Simulation summary

In3Mg4 (P63/m)
functional: LDA
density of states within about 0.4 eV of the Fermi level: 0.408 states/eV per atom

Hf5Te4 (I4/m), Pt substituting for Hf (12-fold site), 4% Pt
functional: GGA-PBEsol
density of states within about 0.4 eV of the Fermi level: 0.541 states/eV per atom

Au4Y (C2/m), Cd_Au, 1 in 24
functional: r²SCAN
density of states within about 0.4 eV of the Fermi level: 0.250 states/eV per atom

Nb5Ta6 (C2/m), neutral V_Nb (next to 3 Nb and 5 Ta), 33-atom cell
functional: HSE06
density of states within about 0.4 eV of the Fermi level: 1.069 states/eV per atom

SnAuAg (F-43m), neutral V_Au, 24-atom cell
functional: r²SCAN+D3(BJ)
density of states within about 0.4 eV of the Fermi level: 0.376 states/eV per atom

dimolybdenum carbide (P-31m), Mg_Mo, 1 in 18
functional: LDA
density of states within about 0.4 eV of the Fermi level: 0.578 states/eV per atom

In2PdRh (P4/mmm), Sn_In, 1 in 16
functional: optB88-vdW
density of states within about 0.4 eV of the Fermi level: 0.487 states/eV per atom

WTaN (P4/nmm), Sb_Ta, 1 in 8
functional: HSE06
density of states within about 0.4 eV of the Fermi level: 0.198 states/eV per atom

ZrSc3O (Cm), neutral V_O (next to 6 Sc), 30-atom cell
functional: r²SCAN
density of states within about 0.4 eV of the Fermi level: 1.068 states/eV per atom

NbFeCoGa (F-43m)
functional: GGA-PBEsol
density of states within about 0.4 eV of the Fermi level: 0.662 states/eV per atom
spin polarisation near the Fermi level: 49.55 %
largest spin moment on one atom: 0.576 μB
magnetocrystalline anisotropy (positive for an easy axis): 0.000 meV/atom
magnetocrystalline anisotropy per volume (positive for an easy axis): 0.000 MJ/m³
orbital moment of the most magnetic element: 0.013 μB

CoHfGe (Pnma)
functional: LDA
density of states within about 0.4 eV of the Fermi level: 0.696 states/eV per atom

AgLaMg (P31m), Cd_Ag (next to 3 La and 6 Mg), 1 in 9
functional: AM05
density of states within about 0.4 eV of the Fermi level: 0.952 states/eV per atom

Ga6Cu3La2 (P31m), neutral V_Ga (3-fold site), 33-atom cell
functional: HSE06
density of states within about 0.4 eV of the Fermi level: 0.431 states/eV per atom

Hf2MgC (P63/mmc), neutral V_Hf, 32-atom cell
functional: TM
density of states within about 0.4 eV of the Fermi level: 0.654 states/eV per atom

NbVO4 (Pmma), neutral O_i, 24-atom cell
functional: r²SCAN
density of states within about 0.4 eV of the Fermi level: 0.264 states/eV per atom
spin polarisation near the Fermi level: 57.28 %
net spin moment of the cell: 5.101 μB
largest spin moment on one atom: 1.171 μB

Rh2MoZr3 (P4/mmm)
functional: HISS
density of states within about 0.4 eV of the Fermi level: 0.446 states/eV per atom